Computed values

Mo (Im-3m, No. 229), Mn_Mo-O_i pair, pair at 1.88 Å in a cell of 108 lattice sites, no bridging host atoms, 5 Mo in the first shell of O; r2SCAN (remark: the functionals find different magnetic states; this functional magnetizes the host in some of these cells, perhaps spuriously); Mn magnetic moment 3.27 μB; O magnetic moment 0.02 μB
Ta4N5 (I4/m, No. 87), Mn diffusing interstitially; PBEsol on r2SCAN geometries; magnetic moment of the manganese atom in the minimum-energy configuration 3.43 μB
Rh (Fm-3m, No. 225), manganese impurity atom on the (111) facet, Mn substituting for a surface-layer Rh atom at the foot of the close-packed B-type step (triangular microfacet) on unreconstructed vicinal (332), terrace width 12.3 Å, one Mn per 8.0 Å of step; RPBE on rescaled PBEsol geometries; Mn magnetic moment 3.4 μB
Ru (P63/mmc, No. 194), manganese impurity atom on the (0001) facet, terrace adsorption of atomic Mn at the hcp hollow, line density 1/(8.1 Å) parallel to the close-packed B ledge (triangular riser), unreconstructed (01-19) vicinal face, terraces of mean width 10.5 Å bounded alternately by A and B ledges; PBEsol; Mn magnetic moment 3.7 μB
NbB2 (P6/mmm), Mn migration by the vacancy mechanism, on Nb's site, paired with a vacancy of Nb; RPBE on r2SCAN geometries; magnetic moment of Mn at the transition state 2.19 μB
MoP (P-6m2, No. 187), Mn diffusing interstitially; RPBE on r2SCAN geometries; magnetic moment of the manganese atom in the minimum-energy configuration 1.03 μB